Simulation summary

Crystal & Symmetry & System & Functional & Remark & Result \\
\hline
HfZrV$_4$Mo$_2$C$_6$ & Pm & - & r2SCAN meta-GGA & - & electronic DOS in a window of about ±0.4 eV centered on the Fermi energy 0.523 states/eV per atom \\
CmPd$_3$ & Pm$\bar{3}$m & uniaxial [110] strain of +3% & rVV10 & - & electronic DOS in a window of about ±0.4 eV centered on the Fermi energy 0.529 states/eV per atom; largest on-site spin moment 6.629 μB \\
Hg$_4$LaZn & Pmma & - & DFT-LDA & - & electronic DOS in a window of about ±0.4 eV centered on the Fermi energy 0.427 states/eV per atom \\
CoNi$_2$Ag$_3$Al$_6$ & Pm & - & r2SCAN meta-GGA & - & electronic DOS in a window of about ±0.4 eV centered on the Fermi energy 0.265 states/eV per atom; spin polarization near the Fermi level -7.13 %; largest on-site spin moment 0.854 μB \\
Ge$_5$Si$_3$C$_6$ & Cm & (001)-plane biaxial strain: -2% & r2SCAN meta-GGA & - & electronic DOS in a window of about ±0.4 eV centered on the Fermi energy 0.097 states/eV per atom; average in-plane normal stress (+ tensile, − compressive) -6.523 GPa \\
Ti4FeCo3 & I4/mmm & I4/mmm order with 50% unlike pairs & BEEF-vdW & - & electronic DOS in a window of about ±0.4 eV centered on the Fermi energy 0.895 states/eV per atom; spin polarization near the Fermi level 29.40 %; largest on-site spin moment 0.857 μB \\
Ca$_2$CrP$_3$ & P$\bar{1}$ & (001)-plane biaxial strain: -1% & DFT (PBEsol) & - & electronic DOS in a window of about ±0.4 eV centered on the Fermi energy 0.477 states/eV per atom; energy relative to the unstrained structure 1.009 meV/atom; average in-plane normal stress (+ tensile, − compressive) -0.816 GPa \\
IrWO4 & I41md & +1.6% uniaxial strain along [100] & r2SCAN+rVV10 & - & electronic DOS in a window of about ±0.4 eV centered on the Fermi energy 0.496 states/eV per atom \\
Mn2Ru5RhGa4 & Cm & +1% biaxial strain in the (010) plane & HSE06 hybrid DFT & not the ground state & electronic DOS in a window of about ±0.4 eV centered on the Fermi energy 0.353 states/eV per atom; spin polarization near the Fermi level 31.76 %; largest on-site spin moment 3.849 μB \\
Ti$_2$NbMoSe$_8$ & Cm & +1.5% equibiaxial strain in (100), other strain components zero & rVV10 & - & electronic DOS in a window of about ±0.4 eV centered on the Fermi energy 0.617 states/eV per atom; spin polarization near the Fermi level 10.83 %; largest on-site spin moment 0.444 μB; energy relative to the unstrained structure 4.954 meV/atom; average in-plane normal stress (+ tensile, − compressive) 2.313 GPa \\
W$_3$SnSe$_8$ & P$\bar{6}$m2 & - & rev-vdW-DF2 & - & electronic DOS in a window of about ±0.4 eV centered on the Fermi energy 0.215 states/eV per atom \\
Sc$_2$Al$_3$SiGe & P$\bar{1}$ & ordering with P$\bar{1}$ symmetry, 100% of pairs unlike & HSE06 hybrid DFT & - & electronic DOS in a window of about ±0.4 eV centered on the Fermi energy 0.249 states/eV per atom \\
La$_5$Cd$_2$Sn & I4/mcm & lattice fixed to that of La$_5$Zn$_2$Sn & HSE06 hybrid DFT & - & electronic DOS in a window of about ±0.4 eV centered on the Fermi energy 0.939 states/eV per atom \\
BiSb$_3$Te$_6$ & C2/m & ordering with C2/m symmetry, 47% of pairs unlike & DFT (PBEsol) & - & electronic DOS in a window of about ±0.4 eV centered on the Fermi energy 0.588 states/eV per atom; energy relative to the Imm2 ordering 3.110 meV/atom \\
Zr$_3$Hf$_5$Si$_8$ & Pm & lattice fixed to that of Zr$_3$Ti$_5$Si$_8$ & mBEEF & - & electronic DOS in a window of about ±0.4 eV centered on the Fermi energy 0.241 states/eV per atom \\
C$_{24}$H$_{12}$Cl$_4$N$_4$O$_2$S$_8$ & P$\bar{1}$ & - & HSE06+D3(BJ) & - & electronic DOS in a window of about ±0.4 eV centered on the Fermi energy 0.063 states/eV per atom \\
Ti$_2$NbMoS$_8$ & Pmm2 & uniaxial [100] strain of +2% & DFT (PBEsol) & - & electronic DOS in a window of about ±0.4 eV centered on the Fermi energy 0.515 states/eV per atom \\
VAu$_2$ & Cmcm & (001)-plane biaxial strain: -0.5% & HSE06 hybrid DFT & - & electronic DOS in a window of about ±0.4 eV centered on the Fermi energy 0.317 states/eV per atom; largest on-site spin moment 2.400 μB \\
RbMnC$_3$N$_3$ & Fm$\bar{3}$m & - & MN15-L & - & electronic DOS in a window of about ±0.4 eV centered on the Fermi energy 0.213 states/eV per atom; spin polarization near the Fermi level -100 %; largest on-site spin moment 1.778 μB \\
CuAsN$_2$ & P1 & - & WC & - & electronic DOS in a window of about ±0.4 eV centered on the Fermi energy 0.444 states/eV per atom \\
C$_{10}$H$_4$Bi$_2$S$_2$ & P2$_1$/c & (001)-plane biaxial strain: +1% & r2SCAN+D3(BJ)+SOC & - & electronic DOS in a window of about ±0.4 eV centered on the Fermi energy 0.094 states/eV per atom \\
SrScS2 & R-3m & - & HSE06 hybrid DFT & - & electronic DOS in a window of about ±0.4 eV centered on the Fermi energy 0.352 states/eV per atom \\
Pd$_2$Sn$_3$Pb & Pn$\bar{3}$m & - & SCAN+rVV10 & doubtful & electronic DOS in a window of about ±0.4 eV centered on the Fermi energy 0.387 states/eV per atom \\
TiMo2TaS8 & P-6m2 & - & DFT-LDA & - & electronic DOS in a window of about ±0.4 eV centered on the Fermi energy 0.315 states/eV per atom \\